Computed values

| formula | space group | theory | distance from tin to the closest atom in its first coordination shell [Å] | d_max from Sn to its first coordination shell [Å] |
|---|---|---|---|---|
| Co₃Ni₃Sn₄TeS₃ | Cm | GGA-PBEsol | 2.635 | 3.283 |
| SnWO5 | Cm | r²SCAN | 1.911 | 2.155 |
| Sn₃GeSi₂N₈ | Pm | GGA-PBE | 1.997 | 2.094 |
| Cs₆ZnSnS₆ | Cm | GGA-PBEsol | 2.387 | 2.418 |
| PtP₂SnSe₆ | C2 | rev-vdW-DF2 | 2.858 | 3.270 |
| yavapaiite-type BaSnP₂O₈ | - | GGA-PBEsol | 2.011 | 2.060 |